Formula & Symmetry & Case & Theory & Remark & Result \\
\hline
CsSbO2 & C2/c & - & r2SCAN+rVV10 & - & volume 23.1 Å³ per atom \\
LaGdCu4 & P6/mmm & - & r2SCAN meta-GGA & - & volume 19.5 Å³ per atom \\
YAgO2 & R-3m & - & r2SCAN meta-GGA & - & net magnetic moment 0.00 μB per atom \\
Pa3In & I4/mmm & (110)-oriented surface & r2SCAN+rVV10 & - & surface energy 1.86 J/m² \\
LaIrZnGeSb & P4/nmm & - & r2SCAN meta-GGA & - & volume 21.5 Å³ per atom \\
Zn4SiTe6 & C222 & - & r2SCAN+rVV10 & - & density 5.47 g/cm³; energy above competing phases 10 meV/atom; cohesive energy 2.82 eV/atom \\
germanium doped with 10^20 gallium atoms/cm³ and 10^20.3 tin atoms/cm³ at a growth temperature of 900 °C & - & - & VASP (PBEsol with hybrid band edges) & in holes, at the solubility limit & log10 of the doping limit per cm³ 20.67 \\
BeAl2Te4 & I-42m & - & HSE06+D3 & - & theoretical least direct gap 2.31 eV; density 4.83 g/cm³; energy above competing phases 94 meV/atom \\
Na4PbO4 & P-1 & - & r2SCAN meta-GGA & - & net magnetic moment 0.00 μB per atom \\
double perovskite LiBa2ReO6 & - & - & r2SCAN+rVV10 & - & theoretical band gap 2.29 eV \\
Zr2Ir2In & P4/mbm & - & r2SCAN meta-GGA & - & density 11.94 g/cm³; energy above competing phases 13 meV/atom; cohesive energy 6.42 eV/atom; states at Fermi level 0.51 per eV per atom \\
HfO2: polar orthorhombic HfO2 with 1 La and 1 Zr added, and 2 Hf and 1 O removed, in charge state −2, structure fa7e35 & - & - & our DFT code (PBEsol) & - & energy from the start -0.47 eV \\
CaAgAl2 & Cmcm & (010)-oriented surface & RPBE & on (010), nearest to Al & barrier to splitting gaseous N2 in RPBE 0.86 eV; barrier to splitting adsorbed N2 in RPBE 1.04 eV; transition-state energy for splitting N2 in RPBE 0.86 eV; energy of N2's fragments side by side in RPBE 0.18 eV \\
Yb2Th8Co5Ni3 & Pmm2 & - & r2SCAN+rVV10 & - & volume 21.7 Å³ per atom \\
LaZrSi & I4/mmm & - & r2SCAN+rVV10 & - & formation energy -0.65 eV per atom \\
Tb3Al6C6H2 & R-3m & - & r2SCAN meta-GGA & - & density 5.63 g/cm³; energy above competing phases 15 meV/atom; states at Fermi level 0.09 per eV per atom \\
Mg3V5B12 & P-6m2 & - & r2SCAN meta-GGA & - & volume 9.3 Å³ per atom \\
SiC (polytype 4H, dopant Al, dopant concentration 10^18.7/cm³, growth temp. 1700 °C, anion share 1) & - & - & HSE06 defect energies in mass action & - & log10 of the holes per cm³ 17.57; log10 of the compensating charge per cm³ 13.55; supersaturation -0.694 eV \\
magnesium–phosphorus complex in Al4Ga30In2N36 & - & - & VASP (PBE) & - & level above the valence edge 0.7043 eV; DLTS peak temperature 386 K; luminescence energy 2.37 eV; radiative electron capture coefficient 0.739 10⁻¹³ cm³/s \\
PbV2O7 & R-3 & - & r2SCAN+U & - & density 3.96 g/cm³; energy above competing phases 30 meV/atom \\
Dy8H & P-3m1 & - & r2SCAN meta-GGA & 4f levels left out & theoretical band gap 0.00 eV \\
PdInCl7 & C222 & - & r2SCAN+rVV10 & - & net magnetic moment 0.00 μB per atom \\
Pt2B & P63/mmc & - & r2SCAN meta-GGA & - & formation energy -0.19 eV per atom \\
Ga-doped Ge wafer (1×10¹⁷ at./cm³) with a 15 nm P-doped surface layer (4×10²⁰ at./cm³) after thermal processing at 800 °C for 50 sec & - & - & VASP (LDA) & - & active dopant at the surface 7.38 10¹⁹ cm⁻³ \\